First-principles data

formula; space group; case; functional; volume [Å^3/atom]
Lu3AsS2; P-3m1; -; PBEsol; 19.8
Ba8Cu3Au; C2/m; -; PET-MAD-S 1.6 (machine-learned potential); 40.5
Mo3NbTaAg; Cmm2; -; PET-MAD-S 1.6 (machine-learned potential); 16.7
Na2CsAs; R-3m; -; MS-PBEl; 36.6
ZnLi2SiSe4; I-4; -; PET-MAD-S 1.6 (machine-learned potential); 22.7
BaMgS2O8; R-3; -; r2SCAN; 12.7
Cu6AlGe; P-6m2; -; r2SCAN+SOC; 12.2
NbTl2FrS4; I-42m; ε_[110] = +1.6%, uniaxial; PET-MAD-S 1.6+D3(BJ) (machine-learned potential); 31.3